We ran DFT (PBEsol) on Fe$_2$MoHfSb$_2$ in R3m, rhombohedral and found that its C$_{13}$ is 125.1 GPa, its C$_{33}$ is 271.7 GPa, its C$_{44}$ is 91.33 GPa, its VRH Poisson's ratio is 0.292, its longitudinal sound speed in the polycrystalline material is 5.303 km s⁻¹ and its polycrystalline shear wave velocity is 2.875 km s⁻¹.
When CoCuAl in I4mm is calculated with DFT (PBEsol), the C$_{13}$ is 152.9 GPa, the C$_{33}$ is 207.9 GPa, the C$_{44}$ is 132.7 GPa, the VRH Poisson's ratio is 0.300, the longitudinal sound speed in the polycrystalline material is 6.279 km s⁻¹ and the polycrystalline shear wave velocity is 3.358 km s⁻¹.
We ran DFT (PBEsol) on BiNbLi$_2$O$_6$ in R$\bar{3}$, rhombohedral and found that its C$_{13}$ is 93.40 GPa, its C$_{33}$ is 207.0 GPa, its C$_{44}$ is 90.18 GPa, its VRH Poisson's ratio is 0.248, its longitudinal sound speed in the polycrystalline material is 6.150 km s⁻¹ and its polycrystalline shear wave velocity is 3.559 km s⁻¹.
When CoPtNi in P3m1 is calculated with DFT (PBEsol), the C$_{13}$ is 138.5 GPa, the C$_{33}$ is 421.9 GPa, the C$_{44}$ is 93.93 GPa, the maximum spin magnetic moment on a single atom is 1.819 μB and the VRH Poisson's ratio is 0.298.
We ran DFT (PBE) on Co$_4$Fe in I4/mmm, tetragonal and found that its C$_{13}$ is 164.7 GPa, its C$_{33}$ is 276.3 GPa, its C$_{44}$ is 114.5 GPa, its maximum spin magnetic moment on a single atom is 2.575 μB, its VRH Poisson's ratio is 0.314 and its longitudinal sound speed in the polycrystalline material is 5.994 km s⁻¹.
When Zn$_3$HgCdS$_5$ in R3m, rhombohedral is calculated with DFT (PBEsol), the C$_{13}$ is 47.91 GPa, the C$_{33}$ is 130.5 GPa, the C$_{44}$ is 18.09 GPa, the VRH Poisson's ratio is 0.351, the longitudinal sound speed in the polycrystalline material is 4.392 km s⁻¹ and the polycrystalline shear wave velocity is 2.103 km s⁻¹.
When GeSi$_{13}$ in R3m, rhombohedral is calculated with GFN1-xTB (tight binding), the C$_{13}$ is 45.35 GPa, the C$_{33}$ is 159.2 GPa, the C$_{44}$ is 40.88 GPa, the VRH Poisson's ratio is 0.268 and the empirically estimated Vickers hardness is 6.920 GPa.
We ran DFT (LDA) on Sn$_2$Ni$_2$ZrHf in R3m, rhombohedral and found that its C$_{13}$ is 95.00 GPa, its C$_{33}$ is 252.1 GPa and its C$_{44}$ is 91.27 GPa.
When Cd$_2$NF in R$\bar{3}$m, rhombohedral is calculated with AM05, the C$_{13}$ is 70.55 GPa, the C$_{33}$ is 118.7 GPa, the C$_{44}$ is 26.49 GPa, the VRH Poisson's ratio is 0.349, the longitudinal sound speed in the polycrystalline material is 4.359 km s⁻¹ and the polycrystalline shear wave velocity is 2.101 km s⁻¹.
We ran DFT (PBEsol) on AuInTe2 in P3m1 and found that its C$_{13}$ is 29.07 GPa, its C$_{33}$ is 76.69 GPa, its C$_{44}$ is 8.08 GPa, its VRH Poisson's ratio is 0.396, its longitudinal sound speed in the polycrystalline material is 2.963 km s⁻¹ and its polycrystalline shear wave velocity is 1.232 km s⁻¹.
We ran DFT (PBEsol) on Tl$_3$Br$_2$I in P$\bar{6}$m2, hexagonal and found that its C$_{13}$ is 18.65 GPa, its C$_{33}$ is 35.29 GPa, its C$_{44}$ is 12.73 GPa, its VRH Poisson's ratio is 0.368, its longitudinal sound speed in the polycrystalline material is 2.006 km s⁻¹ and its polycrystalline shear wave velocity is 0.918 km s⁻¹.
We ran rev-vdW-DF2 on MoWSe$_2$Te$_2$ in P$\bar{6}$m2, hexagonal and found that its C$_{13}$ is 12.34 GPa, its C$_{33}$ is 50.15 GPa, its C$_{44}$ is 19.27 GPa and its VRH Poisson's ratio is 0.195.
When lithium gallium sulfide in R3m, rhombohedral is calculated with DFT (PBE), the C$_{13}$ is 16.78 GPa, the C$_{33}$ is 54.81 GPa and the C$_{44}$ is 13.08 GPa.
When AlAgMn$_2$ in P4/mmm, tetragonal is calculated with DFT (LDA) (remark: not the ground state), the C$_{13}$ is 112.9 GPa, the C$_{33}$ is 190.1 GPa, the C$_{44}$ is 107.0 GPa and the maximum spin magnetic moment on a single atom is 2.504 μB.
When ZnBe$_3$S$_2$Se$_2$ in R3m, rhombohedral is calculated with DFT (PBEsol), the C$_{13}$ is 42.22 GPa, the C$_{33}$ is 179.2 GPa, the C$_{44}$ is 42.45 GPa, the VRH Poisson's ratio is 0.255, the longitudinal sound speed in the polycrystalline material is 6.131 km s⁻¹ and the polycrystalline shear wave velocity is 3.514 km s⁻¹.
When Ni2AsBi in P-6m2 is calculated with DFT (PBEsol), the C$_{13}$ is 106.5 GPa, the C$_{33}$ is 148.4 GPa, the C$_{44}$ is 40.63 GPa, the VRH Poisson's ratio is 0.374, the longitudinal sound speed in the polycrystalline material is 4.083 km s⁻¹ and the polycrystalline shear wave velocity is 1.830 km s⁻¹.
We ran DFT (r2SCAN) on Na$_3$K$_2$Cl$_5$ in I4/mmm, tetragonal and found that its C$_{13}$ is 8.07 GPa, its C$_{33}$ is 53.18 GPa, its C$_{44}$ is 9.02 GPa, its VRH Poisson's ratio is 0.259, its longitudinal sound speed in the polycrystalline material is 4.361 km s⁻¹ and its polycrystalline shear wave velocity is 2.487 km s⁻¹.
When Li4AgCl5 in I4/mmm is calculated with DFT (PBE), the C$_{13}$ is 23.64 GPa, the C$_{33}$ is 41.71 GPa, the C$_{44}$ is 14.82 GPa, the VRH Poisson's ratio is 0.313, the longitudinal sound speed in the polycrystalline material is 4.273 km s⁻¹ and the polycrystalline shear wave velocity is 2.228 km s⁻¹.
We ran DFT (PBE) on ZnSc$_2$GeO$_6$ in R3, rhombohedral and found that its C$_{13}$ is 48.26 GPa, its C$_{33}$ is 111.7 GPa, its C$_{44}$ is 57.35 GPa and its VRH Poisson's ratio is 0.248.
When MgCd4Te5 in I-4m2 is calculated with DFT (PBEsol), the C$_{13}$ is 34.83 GPa, the C$_{33}$ is 50.28 GPa and the C$_{44}$ is 18.54 GPa.
When InGa3Te2Se2 in P3m1 is calculated with PBE+D3(BJ), the C$_{13}$ is 12.23 GPa, the C$_{33}$ is 34.44 GPa, the C$_{44}$ is 11.20 GPa and the VRH Poisson's ratio is 0.244.
We ran DFT (PBEsol) on Ga$_5$PAs$_4$ in R3m, rhombohedral and found that its C$_{13}$ is 34.15 GPa, its C$_{33}$ is 149.8 GPa, its C$_{44}$ is 39.88 GPa, its VRH Poisson's ratio is 0.242, its empirically estimated Vickers hardness is 6.798 GPa and its longitudinal sound speed in the polycrystalline material is 5.097 km s⁻¹.
We ran DFT (PBE) on HfCoNiSi2 in I-4m2 and found that its C$_{13}$ is 140.5 GPa, its C$_{33}$ is 300.5 GPa, its C$_{44}$ is 100.5 GPa and its maximum spin magnetic moment on a single atom is 0.516 μB.
We ran DFT (PBEsol) on MoTiN$_2$ in P$\bar{6}$m2, hexagonal and found that its C$_{13}$ is 146.0 GPa, its C$_{33}$ is 763.2 GPa, its C$_{44}$ is 222.2 GPa, its VRH Poisson's ratio is 0.221, its longitudinal sound speed in the polycrystalline material is 9.269 km s⁻¹ and its polycrystalline shear wave velocity is 5.550 km s⁻¹.
We ran DFT (LDA) on Al$_2$NiTa in I$\bar{4}$m2, tetragonal and found that its C$_{13}$ is 131.8 GPa, its C$_{33}$ is 230.2 GPa and its C$_{44}$ is 57.55 GPa.
When Al$_2$NiRh in P4/mmm, tetragonal is calculated with DFT (PBE), the C$_{13}$ is 149.3 GPa, the C$_{33}$ is 225.6 GPa, the C$_{44}$ is 112.5 GPa, the VRH Poisson's ratio is 0.307, the longitudinal sound speed in the polycrystalline material is 6.339 km s⁻¹ and the polycrystalline shear wave velocity is 3.348 km s⁻¹.
When GaInSe$_2$ in P$\bar{3}$m1, trigonal is calculated with PBE+D3(BJ), the C$_{13}$ is 11.33 GPa, the C$_{33}$ is 38.96 GPa, the C$_{44}$ is 9.17 GPa and the VRH Poisson's ratio is 0.262.
We ran DFT (PBE) on Li3LaCSe in P3m1 and found that its C$_{13}$ is 18.23 GPa, its C$_{33}$ is 113.6 GPa, its C$_{44}$ is 32.27 GPa, its VRH Poisson's ratio is 0.202, its longitudinal sound speed in the polycrystalline material is 4.874 km s⁻¹ and its polycrystalline shear wave velocity is 2.980 km s⁻¹.
We ran DFT (PBE) on WAlCN in P3m1, trigonal and found that its C$_{13}$ is 120.7 GPa, its C$_{33}$ is 419.8 GPa, its C$_{44}$ is 41.75 GPa, its VRH Poisson's ratio is 0.340, its longitudinal sound speed in the polycrystalline material is 6.165 km s⁻¹ and its polycrystalline shear wave velocity is 3.037 km s⁻¹.
When ZnMgSe$_2$ in P6$_3$mc, hexagonal is calculated with DFT (PBE), the C$_{13}$ is 31.91 GPa, the C$_{33}$ is 89.31 GPa and the C$_{44}$ is 16.63 GPa.
When Zr$_2$BC in R$\bar{3}$m, rhombohedral is calculated with AM05, the C$_{13}$ is 134.9 GPa, the C$_{33}$ is 316.5 GPa, the C$_{44}$ is 153.8 GPa, the VRH Poisson's ratio is 0.254, the longitudinal sound speed in the polycrystalline material is 7.515 km s⁻¹ and the polycrystalline shear wave velocity is 4.315 km s⁻¹.
When MgZn2S2Se in I-4m2 is calculated with DFT (PBE), the C$_{13}$ is 50.36 GPa, the C$_{33}$ is 82.16 GPa and the C$_{44}$ is 34.65 GPa.